Formula, Space group, System, Theory, Result
trigonal ordered Mg0.5Zn0.5O, "P3m1, trigonal", "neutral antisite magnesium on the zinc sublattice (site 1 of 2), 32-atom cell, from the pure elements", PBEsol, E_f -2.5 eV
1T-HfS2, P-3m1, -, rev-vdW-DF2, m_e* 0.57 m_e